Task: estimate the HSE06 ΔSCF result for a Ga atom (bonded to 4 O at 1.83 to 1.90 Å; 2.4 Å from the defect's centre; 6.0 Å into the amorphous InGaZnO4 from the interface) at an O vacancy with added H (charge +3; 6.3 Å into the amorphous InGaZnO4 from the interface) in a stack of amorphous SiO2 on amorphous InGaZnO4 (remark: atoms' shifts narrowly missed their lab check; one small model of the interface; includes a wider rearrangement of the stack; atoms move off their sites; the passivant doesn't stay bonded at the defect).
Answer: core-level Ga 2p binding-energy shift (relative to the same atom without the defect) 0.98 eV

Task: estimate the DFT-r2SCAN result for Ta [Im-3m, No. 229] (under uniaxial tension along [221], all other stress components relaxed) (remark: past the first instability in r2SCAN).
Answer: stiffness of the softest long-wavelength acoustic wave (at 22.5% tensile strain) -5.1 GPa, stiffness of the softest long-wavelength acoustic wave (at 25% tensile strain) -13.7 GPa and stiffness of the softest long-wavelength acoustic wave (at 27.5% tensile strain) -23.1 GPa

Task: estimate the r²SCAN+rVV10 result for the etch step (*Ge)2(*GeH)GeF + H2O(g) → (*Ge)(*GeH)GeF(OH) + *GeH (H2O breaking the Ge-Ge back bond) on Ge(100)-2×1 with the dangling bond of every dimer atom saturated by one H (simulation box with 1.28 nm² in-plane area).
Answer: change in the cell's outward dipole (at the transition state, from the surface before the step) 0.24 e Å, Hirshfeld charge of the reacting O atom (at the transition state) -0.20 e, Hirshfeld charge of the reacting H atom (at the transition state) 0.03 e and change in the cell's outward dipole (with the products adsorbed, from the surface before the step) 0.11 e Å

Q: What does r²SCAN+rVV10 give for the reaction O-Hf(NEt2)3* + H2O → O-Hf(NEt2)2(OH)* + HNEt2 (co-reactant's ligand exchange; following O-H* + Hf(NEt2)4 → O-Hf(NEt2)3* + HNEt2; the grafted Hf is bonded to one O and one OH of the surface) on OH-terminated α-cristobalite SiO2(101), 4.9 single SiOH/nm² (slab model with a 1.63 nm² lateral cell) (remark: not checked against measurements)?
A: The adsorption energy before reaction (negative if bound) is -0.84 eV, the reaction energy (from the separated reactants to the separated products) is -0.16 eV, the reaction energy (from the separated reactants to the separated products, at the best site found) is -0.59 eV, the reaction energy (from the separated reactants to the adsorbed products, before desorption) is -0.89 eV and the desorption energy of the gaseous product is 0.73 eV.

Q: What does PBE0-D3(BJ) give for the gas-phase reaction [Zr(NCO)4]2 → 2 Zr(NCO)4 (remark: not checked against measurements)?
A: The dissociation enthalpy at 298 K is 91.7 kJ/mol and the reaction entropy at 298 K and 1 bar is 176 J/(mol K).

Task: estimate the transition-state theory on optB88-vdW//r²SCAN+rVV10 result for H2 adsorbed on Cu2O(100) with 5.6 bridging OH per nm² (a model of copper's native oxide), carrying the product of O-H* + RuO4 → O-RuO3(OH)* (at a gas pressure of 10 Pa, in a 1.43 nm² simulation cell) (remark: not checked against measurements; the precursor's own reaction is doubtful).
Answer: log10 of the equilibrium fractional coverage by the intact molecule, ignoring reactions (250 °C) -7.7

Q: What does HISS give for a regular Al-O bond near the interface of amorphous Al2O3 on amorphous InGaZn4O7 (0.9 Å into the amorphous Al2O3 from interface 1, total charge 0, reaction: Al-O + H2 → Al-H + H-O) (remark: one path at one site in one model; the reactants have a lower arrangement; not checked against measurements)?
A: The forward barrier is 1.02 eV and the reaction energy (final less initial state) is 0.54 eV.

Task: estimate the BEEF-vdW on rev-vdW-DF2 geometries result for an ordered monolayer of the thiol C18H38S (R-SH → RS* + ½ H2, R = octadecyl) on bare Cu(100) (remark: not checked against measurements; without the metal adatoms that real thiolates bind; a small difference, which magnifies errors).
Answer: reaction energy per added molecule (on going from 3.94 to 4.51 per nm², negative if favourable) -3.2 eV and reaction energy per added molecule (on going from 4.51 to 5.26 per nm², negative if favourable) 0.0 eV

Q: What does ωB97M-V/SMD//B3LYP-D4 give for the aqueous cleavage of the Si-Si bond of SiH2(OH)-Si(SiH3)3 (a cluster model of silicon) by F⁻ (3 further explicit waters, etchant at 1 mol/L, associative path) (remark: this method missed its lab check; B3LYP-D4 and ωB97M-V disagree, so the saddle may be misplaced)?
A: The Gibbs energy barrier at 25 °C (largest rise from the reactants or any minimum reached first) is 43.0 kJ/mol, the log10 of the Eyring rate per bond in s⁻¹ (25 °C, 1 mol/L of etchant) is 5.3 and the log10 of the second-order Eyring rate constant per bond in L mol⁻¹ s⁻¹ (25 °C, dilute limit) is 5.3.

Q: What does RPBE//r²SCAN+rVV10 give for the reaction GeCl2(g) → GeCl2* (addition to dangling bonds; the Ge atom bridges the two sites) at two bonded surface atoms (bare Ge and bare Ge) on H/Si(110) surface, H-covered everywhere but the reaction site (slab model with a 1.25 nm² lateral cell) (remark: not checked against measurements)?
A: The reaction energy (from the separated reactants to the product) is -0.08 eV.

Q: What does DFT-r2SCAN give for an In atom occupying a Dy lattice site in C-type Dy2O3 (8a site, CN = 6 (O), d_avg = 2.28 Å)?
A: The Bader charge of the In atom (defect charge 0) is 1.94 e and the Bader charge of the In atom (defect charge -2) is 0.77 e.

Task: estimate the r²SCAN ΔSCF result for an O atom (neighbours Zn at 1.94 Å (which has 4 O), Ga at 1.98 Å (4 O), In at 2.24 Å (5 O), In at 2.32 Å (6 O); 2.32 Å from the defect) at an O vacancy (charge +2; the missing O was bonded to 2 Ga and 1 Zn; nearest metals Ga at 2.1 Å, Zn at 2.4 Å, Zn at 3.1 Å, Ga at 3.2 Å and Zn at 3.5 Å) in non-crystalline In–Ga–Zn oxide with [In]:[Ga]:[Zn] = 1:1:2 (remark: not checked against measurements; a learned potential made the glass; without the cell's charged background, about 0.2 eV higher per unit of positive charge).
Answer: core-level O 1s binding-energy shift (relative to its element's mean in the defect-free film) 0.82 eV

Q: What does B3LYP-D4/C-PCM with no outer waters give for [Zn(C2H4NO2)2(H2O)2] (solvent: water) (octahedral, singlet, ligand bound by 2 amine N and 2 carboxyl O; ligand, in any protonation state: glycinate)?
A: The O-H bond length of the most positive H is 0.971 Å, the zero-point energy is 492.7 kJ/mol and the coordination number of Zn is 6.

Task: estimate the ωB97M-V//ωB97X-D3(BJ) result for the gas-phase fragmentation of the rearranged SbOBr2⁺ cation to SbBr2⁺ and atomic oxygen (remark: not checked against measurements).
Answer: dissociation energy at 0 K 2.28 eV

Task: estimate the ωB97X-D3(BJ) result for gaseous InOBr⁻ (doublet, anion of: bromooxoindium).
Answer: harmonic wavenumber (mode 1 of 3 in ascending order) 88 cm-1, harmonic wavenumber (mode 2 of 3 in ascending order) 170 cm-1 and harmonic wavenumber (mode 3 of 3 in ascending order) 517 cm-1

Task: estimate the ωB97M-V/SMD//B3LYP-D4 result for the Si–N bond-breaking reaction of SiF3-N(SiH3)2 (a cluster representing silicon nitride) with HF and acetic acid in water (associative route in 1 M pre-associated etchant with 3 extra explicit solvent waters) (remark: this method missed its lab check).
Answer: electronic energy of the reactant complex relative to the separated reactants -36.3 kJ/mol, electronic energy of the first transition state relative to the separated reactants (Si-F forms and H transfer) -28.2 kJ/mol, electronic energy of the first intermediate relative to the separated reactants (adduct) -82.4 kJ/mol, electronic energy of the second transition state relative to the separated reactants (H transfer) -36.4 kJ/mol, electronic energy of the second intermediate relative to the separated reactants (adduct) -65.3 kJ/mol and electronic energy of the third transition state relative to the separated reactants (Si-O forms) -59.4 kJ/mol

Task: estimate the DFT-r2SCAN result for an In atom (bonded to 6 O; 2.66 Å from the defect) at interstitial H (charge +1; as a hydroxyl; nearest metals Zn at 2.4 Å, Ga at 2.5 Å, In at 2.6 Å, In at 2.7 Å and In at 2.7 Å) in non-crystalline In–Ga–Zn oxide with [In]:[Ga]:[Zn] = 2:1:1 (remark: not checked against measurements; a learned potential made the glass; without the cell's charged background, about 0.2 eV higher per unit of positive charge; with the core hole its sign may differ).
Answer: initial-state In 1s binding-energy shift (relative to its element's mean in the defect-free film) -0.05 eV and initial-state In 1s binding-energy shift (relative to the same atom without the defect) 0.22 eV

Q: What does ωB97X-D3(BJ) give for the gas-phase protolysis Rh(CH2CHCH2)(CO)2 + HCl → RhCl(CO)2 + CH3CHCH2?
A: The activation entropy at 298 K and 1 bar (from separated reactants, singlet path) is -144.4 J/(mol K) and the zero-point contribution to the activation enthalpy (from separated reactants, singlet path) is 1.7 kJ/mol.

Q: What does PBEsol on HSE06 geometries give for the vacancy–In complex (V_Zn–In_Zn) in wurtzite ZnO [P6_3mc, No. 186] (charge +1, spin 1, about Cs symmetry, nucleus: Zn with 4 O at 1.94 to 2.00 Å, 2.0 Å from the atom with the most spin, mean of 2 alike, the lower in isotropic coupling's size of 2 such)?
A: The quadrupole coupling eQVzz/h of ⁶⁷Zn is 11.6 MHz and the net spin on the atom (in its Voronoi cell) is 0.016 electrons.

Task: estimate the LAK + Boltzmann transport with a constant mean free path result for L12 ScPt3 (DFT-r2SCAN optimised crystal structure) (remark: not checked against measurements).
Answer: transverse orbital magnetoresistance Δρ/ρ (averaged over three axes, with field times mean free path at 100 T nm) 0.91 %, transverse orbital magnetoresistance Δρ/ρ (averaged over three axes, with field times mean free path at 1000 T nm) 27 %, longitudinal orbital magnetoresistance Δρ/ρ (averaged over three axes, with field times mean free path at 100 T nm) 0.59 % and longitudinal orbital magnetoresistance Δρ/ρ (averaged over three axes, with field times mean free path at 1000 T nm) 22 %

Q: What does rev-vdW-DF2 give for the reaction CH3CH2C* → CH3CHC* + H* on Si-terminated PtSi(011) (axes b < a < c) (remark: the surface itself rearranges)?
A: The C-H distance in the transition state (breaking bond) is 1.70 Å, the magnitude of the transition state's imaginary frequency (rigid slab) is 384 cm-1, the net Bader charge on the adsorbate in the transition state is -1.26 e and the zero-point correction to the forward barrier is -0.17 eV.

Task: estimate the r²SCAN+rVV10 result for ZrCl4 adsorbed on monolayer WS2 (freestanding) (non-dissociative adsorption, θ = 0.72 nm⁻²) (remark: not checked against measurements).
Answer: adsorption energy (negative if bound) -0.44 eV

Q: What does DFT-r2SCAN give for TaN [Fm-3m, No. 225] (under uniaxial tension along [110], all other stress components relaxed) (remark: in r2SCAN the structure is unstable, or nearly so, even before it's strained)?
A: The distance between the Ta-N neighbours that the load stretches most (at 0% tensile strain) is 2.198 Å, the distance between the Ta-N neighbours that the load stretches most (at 1% tensile strain) is 2.200 Å, the distance between the Ta-N neighbours that the load stretches most (at 2.5% tensile strain) is 2.206 Å, the distance between the Ta-N neighbours that the load stretches most (at 5% tensile strain) is 2.217 Å, the distance between the Ta-N neighbours that the load stretches most (at 6.2% tensile strain) is 2.223 Å and the distance between the Ta-N neighbours that the load stretches most (at 6.9% tensile strain) is 2.226 Å.

Task: estimate the DD-RSH-CAM result for a Pt atom occupying a W lattice site in 2H-WSe2 (remark: a charge may not be stable).
Answer: lowest stable charge -2 e

Q: What does DFT-r2SCAN give for layered hexagonal (held flat) AlN with Ca on 4.17% of the cation sites and Ti on 4.17% of the cation sites (stress-free, one quasi-random Al44Ca2Ti2N48 cell) (remark: the same calculation in HSE06 missed its lab check)?
A: The theoretical band gap (counting any defect levels) is 1.96 eV.

Task: estimate the optB88-vdW//rev-vdW-DF2 result for the reaction Rh(acac)(cod)(g) + 11/2 N2H4(g) → Rh(s) + 11 HCN(g) + 2 CO(g) + 15 H2(g) (acac: acetylacetonate, cod: 1,5-cyclooctadiene) (remark: this method missed its lab check, putting depositions too far uphill).
Answer: electronic reaction energy 15.64 eV, reaction free energy with each gas at 1 bar (200 °C) -3.14 eV, reaction free energy with each gas at 1 bar (300 °C) -6.19 eV and reaction free energy with each gas at 1 bar (400 °C) -9.28 eV

Task: estimate the DFT-r2SCAN result for an ordered alloy with S on 1 of 8 N sites in AlN [P6_3mc, No. 186] (WZ structure, P3m1 Al8N7S cell, charge state q = 0, tension ∥ [0001], other σij = 0) (remark: run without spin, though a magnetic state lies lower at the highest stress).
Answer: volume change (at 12.5% tensile strain) 9.3 %, volume change (at 13.1% tensile strain) 9.9 % and volume change (at 15% tensile strain) 12.4 %

Task: estimate the a collision-limit estimate on ωB97M(2)//PBE0-D3(BJ) result for the gas-phase reaction AsCl2(NiPr2) → AsCl2 + NiPr2 (remark: not checked against measurements).
Answer: log10 of an upper bound on the high-pressure rate constant in s⁻¹ (200 °C) -8.2, log10 of an upper bound on the high-pressure rate constant in s⁻¹ (300 °C) -3.3 and log10 of an upper bound on the high-pressure rate constant in s⁻¹ (400 °C) 0.1

Q: What does optB88-vdW//r²SCAN+rVV10 give for the reaction C4H4N* + H2O → pyrrole + OH* at a full inhibitor layer of pyrrole (bound by pyrrole + OH* → C4H4N* + H2O; 3.3 per nm²) on OH-terminated amorphous HfO2 (6.7 OH nm⁻²) (1.19 nm² of surface per supercell) (remark: r2SCAN+rVV10 missed its lab check on layers' densities and losses; a higher saddle may lie on the way; one patch of a glass that a learned potential made)?
A: The activation barrier (from the adsorbed state) is 0.69 eV and the transition-state energy (relative to the separated reactants) is -0.32 eV.

Q: What does HSE06-D3(BJ)//r²SCAN+rVV10 give for the reaction YH3* → Y vacancy + YH3(g) at a top Y atom (originally bonded to 8 F) on YF3(010) slab (periodic surface cell, 1.66 nm² in area) (remark: not checked against measurements)?
A: The desorption energy of the etch product is 6.38 eV.

Task: estimate the collision theory for hard spheres 5 Å across result for the gas-phase abstraction InF3 + SiH3 → InF2 + SiH3F (remark: not checked against measurements; no saddle was found, and the real rate may be far lower).
Answer: log10 of an upper bound on the rate constant in cm³ molecule⁻¹ s⁻¹ (100 °C, high-pressure limit) -9.4, log10 of an upper bound on the rate constant in cm³ molecule⁻¹ s⁻¹ (200 °C, high-pressure limit) -9.3, log10 of an upper bound on the rate constant in cm³ molecule⁻¹ s⁻¹ (300 °C, high-pressure limit) -9.3 and log10 of an upper bound on the rate constant in cm³ molecule⁻¹ s⁻¹ (400 °C, high-pressure limit) -9.2

Task: estimate the PBEsol on r²SCAN+rVV10 geometries result for rutile TiO2 with 1 Ti replaced by Al and 1 interstitial hydrogen in a supercell of 8 formula units (0% biaxially strained (110) film, most favorable arrangement found, P1 structure, a ≤ b in the ideal rutile setting) (remark: not checked against measurements).
Answer: mean Born effective charge of Al along a 3.59 e, mean Born effective charge of Al along b 3.53 e, mean Born effective charge of Al along c 3.88 e, mean Born effective charge of Ti along a 5.72 e, mean Born effective charge of Ti along b 5.89 e and mean Born effective charge of Ti along c 6.93 e